Simulation summary

With binary-encounter-Bethe (BEB) theory on Hartree-Fock orbitals with an ωB97M-V threshold, we obtain for gaseous InH2(OSiMe3) (name: dihydrido(trimethylsiloxo)indium) (remark: not checked against measurements) an electron-impact total ionization cross section (TICS) at 10 eV of 0.0925 Å², an electron-impact total ionization cross section (TICS) at 12 eV of 0.689 Å², an electron-impact total ionization cross section (TICS) at 15 eV of 2.25 Å², an electron-impact total ionization cross section (TICS) at 20 eV of 6.46 Å², an electron-impact total ionization cross section (TICS) at 30 eV of 12.2 Å² and an electron-impact total ionization cross section (TICS) at 50 eV of 17.0 Å².
Calculations on gaseous TeCl(SH) (name: chloro(sulfanyl)tellurium) with binary-encounter-Bethe (BEB) theory on Hartree-Fock orbitals with an ωB97M-V threshold (remark: not checked against measurements) yield an electron-impact total ionization cross section (TICS) at 10 eV of 0.323 Å², an electron-impact total ionization cross section (TICS) at 12 eV of 1.05 Å², an electron-impact total ionization cross section (TICS) at 15 eV of 2.83 Å², an electron-impact total ionization cross section (TICS) at 20 eV of 5.86 Å², an electron-impact total ionization cross section (TICS) at 30 eV of 9.45 Å² and an electron-impact total ionization cross section (TICS) at 50 eV of 11.8 Å².
With binary-encounter-Bethe (BEB) theory on Hartree-Fock orbitals with an ωB97M-V threshold, we obtain for gaseous RhMe(CO)3 (name: tricarbonyl(methyl)rhodium) (remark: not checked against measurements; Hartree-Fock's electronic state may differ from DFT's) an electron-impact total ionization cross section (TICS) at 10 eV of 0.259 Å², an electron-impact total ionization cross section (TICS) at 12 eV of 0.791 Å², an electron-impact total ionization cross section (TICS) at 15 eV of 2.07 Å², an electron-impact total ionization cross section (TICS) at 20 eV of 4.63 Å², an electron-impact total ionization cross section (TICS) at 30 eV of 9.53 Å² and an electron-impact total ionization cross section (TICS) at 50 eV of 14.1 Å².
With binary-encounter-Bethe (BEB) theory on Hartree-Fock orbitals with an ωB97M-V threshold, we obtain for gaseous Si2Br6 (name: hexabromodisilane) (remark: not checked against measurements) an electron-impact total ionization cross section (TICS) at 10 eV of 0.00716 Å², an electron-impact total ionization cross section (TICS) at 12 eV of 0.555 Å², an electron-impact total ionization cross section (TICS) at 15 eV of 4.42 Å², an electron-impact total ionization cross section (TICS) at 20 eV of 11.8 Å², an electron-impact total ionization cross section (TICS) at 30 eV of 20.6 Å² and an electron-impact total ionization cross section (TICS) at 50 eV of 26.8 Å².
Calculations on gaseous SiH3(NEtMe) (name: (ethylmethylamino)silane) with binary-encounter-Bethe (BEB) theory on Hartree-Fock orbitals with an ωB97M-V threshold (remark: not checked against measurements) yield an electron-impact total ionization cross section (TICS) at 10 eV of 0.275 Å², an electron-impact total ionization cross section (TICS) at 12 eV of 0.615 Å², an electron-impact total ionization cross section (TICS) at 15 eV of 1.76 Å², an electron-impact total ionization cross section (TICS) at 20 eV of 4.92 Å², an electron-impact total ionization cross section (TICS) at 30 eV of 9.75 Å² and an electron-impact total ionization cross section (TICS) at 50 eV of 13.7 Å².
With binary-encounter-Bethe (BEB) theory on Hartree-Fock orbitals with an ωB97M-V threshold, we obtain for gaseous AgCl(N2) (name: chloro(dinitrogen)silver) (remark: not checked against measurements; Hartree-Fock's electronic state may differ from DFT's) an electron-impact total ionization cross section (TICS) at 10 eV of 0.0681 Å², an electron-impact total ionization cross section (TICS) at 12 eV of 0.877 Å², an electron-impact total ionization cross section (TICS) at 15 eV of 2.09 Å², an electron-impact total ionization cross section (TICS) at 20 eV of 4.25 Å², an electron-impact total ionization cross section (TICS) at 30 eV of 7.50 Å² and an electron-impact total ionization cross section (TICS) at 50 eV of 10.3 Å².
Calculations on gaseous Sn(O)Me2 (name: dimethyloxotin) with binary-encounter-Bethe (BEB) theory on Hartree-Fock orbitals with an ωB97M-V threshold (remark: not checked against measurements) yield an electron-impact total ionization cross section (TICS) at 10 eV of 0.444 Å², an electron-impact total ionization cross section (TICS) at 12 eV of 1.10 Å², an electron-impact total ionization cross section (TICS) at 15 eV of 2.32 Å², an electron-impact total ionization cross section (TICS) at 20 eV of 4.84 Å², an electron-impact total ionization cross section (TICS) at 30 eV of 8.44 Å² and an electron-impact total ionization cross section (TICS) at 50 eV of 11.3 Å².
With binary-encounter-Bethe (BEB) theory on Hartree-Fock orbitals with an ωB97M-V threshold, we obtain for gaseous GaMe2(CH2SiMe3) (name: dimethyl(trimethylsilylmethyl)gallium) (remark: not checked against measurements) an electron-impact total ionization cross section (TICS) at 10 eV of 0.157 Å², an electron-impact total ionization cross section (TICS) at 12 eV of 0.780 Å², an electron-impact total ionization cross section (TICS) at 15 eV of 2.69 Å², an electron-impact total ionization cross section (TICS) at 20 eV of 8.34 Å², an electron-impact total ionization cross section (TICS) at 30 eV of 16.1 Å² and an electron-impact total ionization cross section (TICS) at 50 eV of 22.3 Å².
Calculations on gaseous ZnMe(nBu) (name: butyl(methyl)zinc) with binary-encounter-Bethe (BEB) theory on Hartree-Fock orbitals with an ωB97M-V threshold (remark: not checked against measurements) yield an electron-impact total ionization cross section (TICS) at 10 eV of 0.188 Å², an electron-impact total ionization cross section (TICS) at 12 eV of 0.603 Å², an electron-impact total ionization cross section (TICS) at 15 eV of 2.14 Å², an electron-impact total ionization cross section (TICS) at 20 eV of 5.82 Å², an electron-impact total ionization cross section (TICS) at 30 eV of 11.2 Å² and an electron-impact total ionization cross section (TICS) at 50 eV of 15.6 Å².
Calculations on gaseous Al(OH) (name: hydroxoaluminium) with binary-encounter-Bethe (BEB) theory on Hartree-Fock orbitals with an ωB97M-V threshold (remark: not checked against measurements) yield an electron-impact total ionization cross section (TICS) at 10 eV of 0.244 Å², an electron-impact total ionization cross section (TICS) at 12 eV of 0.819 Å², an electron-impact total ionization cross section (TICS) at 15 eV of 1.64 Å², an electron-impact total ionization cross section (TICS) at 20 eV of 2.82 Å², an electron-impact total ionization cross section (TICS) at 30 eV of 4.20 Å² and an electron-impact total ionization cross section (TICS) at 50 eV of 5.03 Å².
Calculations on gaseous SiH2ClI (name: chloroiodosilane) with binary-encounter-Bethe (BEB) theory on Hartree-Fock orbitals with an ωB97M-V threshold (remark: not checked against measurements) yield an electron-impact total ionization cross section (TICS) at 10 eV of 0.0413 Å², an electron-impact total ionization cross section (TICS) at 12 eV of 0.881 Å², an electron-impact total ionization cross section (TICS) at 15 eV of 2.61 Å², an electron-impact total ionization cross section (TICS) at 20 eV of 5.72 Å², an electron-impact total ionization cross section (TICS) at 30 eV of 9.49 Å² and an electron-impact total ionization cross section (TICS) at 50 eV of 11.9 Å².
Calculations on gaseous WOF2 (name: difluorooxotungsten) with binary-encounter-Bethe (BEB) theory on Hartree-Fock orbitals with an ωB97M-V threshold (remark: not checked against measurements; Hartree-Fock's electronic state may differ from DFT's) yield an electron-impact total ionization cross section (TICS) at 10 eV of 0.0727 Å², an electron-impact total ionization cross section (TICS) at 12 eV of 0.357 Å², an electron-impact total ionization cross section (TICS) at 15 eV of 0.746 Å², an electron-impact total ionization cross section (TICS) at 20 eV of 1.76 Å², an electron-impact total ionization cross section (TICS) at 30 eV of 3.92 Å² and an electron-impact total ionization cross section (TICS) at 50 eV of 6.03 Å².
With binary-encounter-Bethe (BEB) theory on Hartree-Fock orbitals with an ωB97M-V threshold, we obtain for gaseous MoO2H (name: hydridodioxomolybdenum) (remark: not checked against measurements; Hartree-Fock's electronic state may differ from DFT's) an electron-impact total ionization cross section (TICS) at 10 eV of 0.0372 Å², an electron-impact total ionization cross section (TICS) at 12 eV of 0.155 Å², an electron-impact total ionization cross section (TICS) at 15 eV of 0.619 Å², an electron-impact total ionization cross section (TICS) at 20 eV of 2.13 Å², an electron-impact total ionization cross section (TICS) at 30 eV of 4.38 Å² and an electron-impact total ionization cross section (TICS) at 50 eV of 6.34 Å².
Calculations on gaseous HfCl4(PMe3) (name: tetrachloro(trimethylphosphine)hafnium) with binary-encounter-Bethe (BEB) theory on Hartree-Fock orbitals with an ωB97M-V threshold (remark: not checked against measurements; Hartree-Fock's electronic state may differ from DFT's) yield an electron-impact total ionization cross section (TICS) at 10 eV of 0.0846 Å², an electron-impact total ionization cross section (TICS) at 12 eV of 0.460 Å², an electron-impact total ionization cross section (TICS) at 15 eV of 2.92 Å², an electron-impact total ionization cross section (TICS) at 20 eV of 9.43 Å², an electron-impact total ionization cross section (TICS) at 30 eV of 18.4 Å² and an electron-impact total ionization cross section (TICS) at 50 eV of 25.7 Å².
Calculations on gaseous MoF2 (name: molybdenum difluoride) with binary-encounter-Bethe (BEB) theory on Hartree-Fock orbitals with an ωB97M-V threshold (remark: not checked against measurements; Hartree-Fock's electronic state may differ from DFT's) yield an electron-impact total ionization cross section (TICS) at 10 eV of 0.0980 Å², an electron-impact total ionization cross section (TICS) at 12 eV of 0.290 Å², an electron-impact total ionization cross section (TICS) at 15 eV of 0.754 Å², an electron-impact total ionization cross section (TICS) at 20 eV of 1.81 Å², an electron-impact total ionization cross section (TICS) at 30 eV of 3.71 Å² and an electron-impact total ionization cross section (TICS) at 50 eV of 5.45 Å².
Calculations on gaseous Te(CF3)Cl (name: chloro(trifluoromethyl)tellurium) with binary-encounter-Bethe (BEB) theory on Hartree-Fock orbitals with an ωB97M-V threshold (remark: not checked against measurements) yield an electron-impact total ionization cross section (TICS) at 10 eV of 0.176 Å², an electron-impact total ionization cross section (TICS) at 12 eV of 0.645 Å², an electron-impact total ionization cross section (TICS) at 15 eV of 1.66 Å², an electron-impact total ionization cross section (TICS) at 20 eV of 3.69 Å², an electron-impact total ionization cross section (TICS) at 30 eV of 7.05 Å² and an electron-impact total ionization cross section (TICS) at 50 eV of 10.2 Å².
With binary-encounter-Bethe (BEB) theory on Hartree-Fock orbitals with an ωB97M-V threshold, we obtain for gaseous HfH(iPr)3 (name: hydridotriisopropylhafnium) (remark: not checked against measurements; Hartree-Fock's electronic state may differ from DFT's) an electron-impact total ionization cross section (TICS) at 10 eV of 0.712 Å², an electron-impact total ionization cross section (TICS) at 12 eV of 1.94 Å², an electron-impact total ionization cross section (TICS) at 15 eV of 4.65 Å², an electron-impact total ionization cross section (TICS) at 20 eV of 11.3 Å², an electron-impact total ionization cross section (TICS) at 30 eV of 20.9 Å² and an electron-impact total ionization cross section (TICS) at 50 eV of 28.5 Å².
With binary-encounter-Bethe (BEB) theory on Hartree-Fock orbitals with an ωB97M-V threshold, we obtain for gaseous C6H6 (name: benzene) (remark: not checked against measurements) an electron-impact total ionization cross section (TICS) at 10 eV of 0.234 Å², an electron-impact total ionization cross section (TICS) at 12 eV of 0.933 Å², an electron-impact total ionization cross section (TICS) at 15 eV of 2.12 Å², an electron-impact total ionization cross section (TICS) at 20 eV of 4.63 Å², an electron-impact total ionization cross section (TICS) at 30 eV of 8.57 Å² and an electron-impact total ionization cross section (TICS) at 50 eV of 12.0 Å².
With binary-encounter-Bethe (BEB) theory on Hartree-Fock orbitals with an ωB97M-V threshold, we obtain for gaseous InBr3(NCMe) (name: (acetonitrile)tribromoindium) (remark: not checked against measurements) an electron-impact total ionization cross section (TICS) at 10 eV of 0.0393 Å², an electron-impact total ionization cross section (TICS) at 12 eV of 1.54 Å², an electron-impact total ionization cross section (TICS) at 15 eV of 4.94 Å², an electron-impact total ionization cross section (TICS) at 20 eV of 9.99 Å², an electron-impact total ionization cross section (TICS) at 30 eV of 16.3 Å² and an electron-impact total ionization cross section (TICS) at 50 eV of 21.1 Å².
Calculations on gaseous IrS3 (name: iridium trisulfide) with binary-encounter-Bethe (BEB) theory on Hartree-Fock orbitals with an ωB97M-V threshold (remark: not checked against measurements; its ionization threshold is unsure; Hartree-Fock's electronic state may differ from DFT's; spin-contaminated) yield an electron-impact total ionization cross section (TICS) at 10 eV of 0.140 Å², an electron-impact total ionization cross section (TICS) at 12 eV of 0.852 Å², an electron-impact total ionization cross section (TICS) at 15 eV of 2.89 Å², an electron-impact total ionization cross section (TICS) at 20 eV of 6.55 Å², an electron-impact total ionization cross section (TICS) at 30 eV of 11.1 Å² and an electron-impact total ionization cross section (TICS) at 50 eV of 14.4 Å².
With binary-encounter-Bethe (BEB) theory on Hartree-Fock orbitals with an ωB97M-V threshold, we obtain for gaseous GaCp (name: (cyclopentadienyl)gallium) (remark: not checked against measurements) an electron-impact total ionization cross section (TICS) at 10 eV of 0.679 Å², an electron-impact total ionization cross section (TICS) at 12 eV of 1.89 Å², an electron-impact total ionization cross section (TICS) at 15 eV of 3.45 Å², an electron-impact total ionization cross section (TICS) at 20 eV of 6.30 Å², an electron-impact total ionization cross section (TICS) at 30 eV of 10.4 Å² and an electron-impact total ionization cross section (TICS) at 50 eV of 13.6 Å².
With binary-encounter-Bethe (BEB) theory on Hartree-Fock orbitals with an ωB97M-V threshold, we obtain for gaseous SnH3(NMe2) (name: (dimethylamido)trihydridotin) (remark: not checked against measurements) an electron-impact total ionization cross section (TICS) at 10 eV of 0.369 Å², an electron-impact total ionization cross section (TICS) at 12 eV of 0.741 Å², an electron-impact total ionization cross section (TICS) at 15 eV of 2.15 Å², an electron-impact total ionization cross section (TICS) at 20 eV of 5.08 Å², an electron-impact total ionization cross section (TICS) at 30 eV of 9.29 Å² and an electron-impact total ionization cross section (TICS) at 50 eV of 12.4 Å².
With binary-encounter-Bethe (BEB) theory on Hartree-Fock orbitals with an ωB97M-V threshold, we obtain for gaseous CoCl2(OMe2) (name: dichloro(dimethyl ether)cobalt) (remark: not checked against measurements; Hartree-Fock's electronic state may differ from DFT's) an electron-impact total ionization cross section (TICS) at 10 eV of 0.0363 Å², an electron-impact total ionization cross section (TICS) at 12 eV of 0.420 Å², an electron-impact total ionization cross section (TICS) at 15 eV of 2.14 Å², an electron-impact total ionization cross section (TICS) at 20 eV of 5.36 Å², an electron-impact total ionization cross section (TICS) at 30 eV of 10.2 Å² and an electron-impact total ionization cross section (TICS) at 50 eV of 14.6 Å².
With binary-encounter-Bethe (BEB) theory on Hartree-Fock orbitals with an ωB97M-V threshold, we obtain for gaseous Cu(OMe) (name: methoxocopper) (remark: not checked against measurements; Hartree-Fock's electronic state may differ from DFT's) an electron-impact total ionization cross section (TICS) at 10 eV of 0.343 Å², an electron-impact total ionization cross section (TICS) at 12 eV of 0.791 Å², an electron-impact total ionization cross section (TICS) at 15 eV of 1.50 Å², an electron-impact total ionization cross section (TICS) at 20 eV of 2.99 Å², an electron-impact total ionization cross section (TICS) at 30 eV of 5.14 Å² and an electron-impact total ionization cross section (TICS) at 50 eV of 7.25 Å².
With binary-encounter-Bethe (BEB) theory on Hartree-Fock orbitals with an ωB97M-V threshold, we obtain for gaseous ZnMe(NHMe) (name: methyl(methylamido)zinc) (remark: not checked against measurements) an electron-impact total ionization cross section (TICS) at 10 eV of 0.355 Å², an electron-impact total ionization cross section (TICS) at 12 eV of 0.851 Å², an electron-impact total ionization cross section (TICS) at 15 eV of 1.86 Å², an electron-impact total ionization cross section (TICS) at 20 eV of 4.22 Å², an electron-impact total ionization cross section (TICS) at 30 eV of 7.63 Å² and an electron-impact total ionization cross section (TICS) at 50 eV of 10.6 Å².
With binary-encounter-Bethe (BEB) theory on Hartree-Fock orbitals with an ωB97M-V threshold, we obtain for gaseous thiophene (remark: not checked against measurements) an electron-impact total ionization cross section (TICS) at 10 eV of 0.304 Å², an electron-impact total ionization cross section (TICS) at 12 eV of 1.05 Å², an electron-impact total ionization cross section (TICS) at 15 eV of 2.25 Å², an electron-impact total ionization cross section (TICS) at 20 eV of 4.74 Å², an electron-impact total ionization cross section (TICS) at 30 eV of 8.39 Å² and an electron-impact total ionization cross section (TICS) at 50 eV of 11.3 Å².
With binary-encounter-Bethe (BEB) theory on Hartree-Fock orbitals with an ωB97M-V threshold, we obtain for gaseous Mg(OH)(OEt) (name: ethoxo(hydroxo)magnesium) (remark: not checked against measurements) an electron-impact total ionization cross section (TICS) at 10 eV of 0.107 Å², an electron-impact total ionization cross section (TICS) at 12 eV of 0.565 Å², an electron-impact total ionization cross section (TICS) at 15 eV of 1.66 Å², an electron-impact total ionization cross section (TICS) at 20 eV of 4.08 Å², an electron-impact total ionization cross section (TICS) at 30 eV of 7.69 Å² and an electron-impact total ionization cross section (TICS) at 50 eV of 10.8 Å².
With binary-encounter-Bethe (BEB) theory on Hartree-Fock orbitals with an ωB97M-V threshold, we obtain for gaseous SiMeEt (name: ethyl(methyl)silicon) (remark: not checked against measurements) an electron-impact total ionization cross section (TICS) at 10 eV of 0.624 Å², an electron-impact total ionization cross section (TICS) at 12 eV of 1.29 Å², an electron-impact total ionization cross section (TICS) at 15 eV of 2.50 Å², an electron-impact total ionization cross section (TICS) at 20 eV of 5.35 Å², an electron-impact total ionization cross section (TICS) at 30 eV of 9.21 Å² and an electron-impact total ionization cross section (TICS) at 50 eV of 12.0 Å².
With binary-encounter-Bethe (BEB) theory on Hartree-Fock orbitals with an ωB97M-V threshold, we obtain for gaseous SnCl2(NH3) (name: amminedichlorotin) (remark: not checked against measurements) an electron-impact total ionization cross section (TICS) at 10 eV of 0.182 Å², an electron-impact total ionization cross section (TICS) at 12 eV of 0.748 Å², an electron-impact total ionization cross section (TICS) at 15 eV of 2.81 Å², an electron-impact total ionization cross section (TICS) at 20 eV of 6.01 Å², an electron-impact total ionization cross section (TICS) at 30 eV of 10.1 Å² and an electron-impact total ionization cross section (TICS) at 50 eV of 13.1 Å².
With binary-encounter-Bethe (BEB) theory on Hartree-Fock orbitals with an ωB97M-V threshold, we obtain for gaseous IrS (name: iridium monosulfide) (remark: not checked against measurements; Hartree-Fock's electronic state may differ from DFT's) an electron-impact total ionization cross section (TICS) at 10 eV of 0.152 Å², an electron-impact total ionization cross section (TICS) at 12 eV of 1.09 Å², an electron-impact total ionization cross section (TICS) at 15 eV of 2.62 Å², an electron-impact total ionization cross section (TICS) at 20 eV of 4.96 Å², an electron-impact total ionization cross section (TICS) at 30 eV of 7.69 Å² and an electron-impact total ionization cross section (TICS) at 50 eV of 9.53 Å².
Calculations on gaseous GaCl(NMe2)2 (name: chlorobis(dimethylamido)gallium) with binary-encounter-Bethe (BEB) theory on Hartree-Fock orbitals with an ωB97M-V threshold (remark: not checked against measurements) yield an electron-impact total ionization cross section (TICS) at 10 eV of 0.334 Å², an electron-impact total ionization cross section (TICS) at 12 eV of 0.914 Å², an electron-impact total ionization cross section (TICS) at 15 eV of 2.65 Å², an electron-impact total ionization cross section (TICS) at 20 eV of 7.05 Å², an electron-impact total ionization cross section (TICS) at 30 eV of 13.7 Å² and an electron-impact total ionization cross section (TICS) at 50 eV of 19.4 Å².
With binary-encounter-Bethe (BEB) theory on Hartree-Fock orbitals with an ωB97M-V threshold, we obtain for gaseous Ni(CO)3 (name: tricarbonylnickel) (remark: not checked against measurements; its ionization threshold is unsure; Hartree-Fock's electronic state may differ from DFT's) an electron-impact total ionization cross section (TICS) at 10 eV of 0.219 Å², an electron-impact total ionization cross section (TICS) at 12 eV of 0.477 Å², an electron-impact total ionization cross section (TICS) at 15 eV of 0.993 Å², an electron-impact total ionization cross section (TICS) at 20 eV of 2.25 Å², an electron-impact total ionization cross section (TICS) at 30 eV of 5.45 Å² and an electron-impact total ionization cross section (TICS) at 50 eV of 8.88 Å².